CuIr (P$\bar{6}$m2) by PET-OMAD-S (machine-learned potential) -> bulk modulus K 250 GPa